Calculated properties

AM05 run on SrRuO3 (I4/mcm), +1% uniaxial strain along [001] finished: theoretical electronic band gap = 0.00 eV; vs measured: unstrained SrRuO3 (phase not stated): band gap = 0 eV (metallic, no gap)
HSE06 run on Ba1 Bi1 Cs1 (P4/nmm) finished: unit-cell parameter a = 6.076 angstrom, c-axis length = 9.084 angstrom, theoretical density = 4.746 g/cc, average nearest-neighbor distance = 3.648 angstrom, average bond length from Ba to its 4 closest atoms = 3.547 angstrom